Calculated properties

Crystal, Case, Method, Remark, "Relative energy (references: bulk monoclinic P21/c and free H₂O, 0 K) [meV per cation]"
unsupported 5-cation-layer ZrO₂ (111) slab cleaved from the centrosymmetric orthorhombic Pbcn phase, "Miller indices referred to a 5.0 × 5.6 × 5.2 Å cell, 4 H₂O adsorbed per 48 Å² surface cell on each side", r2SCAN+rVV10, not checked against measurements; the Pbcn crystal isn't quite a minimum, 52.0
a free-standing (101) film of 5 cation layers cut from tetragonal (P42/nmc) HfO2, "indexed on a 3.6 × 3.6 × 5.2 Å cell, with 5 H2O taken up on each face per 45 Å² cell", r2SCAN on r2SCAN+rVV10 geometries, not checked against measurements; it may have no barrier to the lower form; only metastable, -15.2
a free-standing (-111) film of 5 cation layers cut from monoclinic (P21/c) Hf0.5Zr0.5O2, "Hf and Zr in alternate planes, with 5 H2O taken up on each face per 44 Å² cell", r2SCAN on r2SCAN+rVV10 geometries, not checked against measurements, -185.2